DFT results

compound	space group	method	lowest zone-centre optic mode frequency (negative when imaginary) [cm⁻¹]
NaBiPI	R3m	DFT (LDA)	60.50
NiAg3In8	C2	PET-OMat-S (machine-learned potential)	26.17